First-principles data

* C occupying Si sites at the coincidence-lattice interface of B20-structured CoSi(001) against N-terminated TiN(111), solute on the most compressed Si site, one per 1.15 nm², 6:15 cell match, 0° rotation, TiN strain 1.5% and -2.4%: DFT (r2SCAN) (remark: not checked against measurements; an idealized interface, with no sites tried inside the TiN; may not be fully relaxed; the host has moments that may be an artifact; the interface was relaxed in a higher electronic state) ΔE_seg from a substitutional site in bulk CoSi (negative = attractive) -1.66 eV